DFT results

| Compound | Space group | Functional | Distance to the next valence band [eV] |
|---|---|---|---|
| rubidium thallium palladium oxide Rb2Tl2PdO6 | No. 12 | r2SCAN | 0.04 |
| Al2Cs2Sb2O7 | No. 164 | r2SCAN | 0.00 |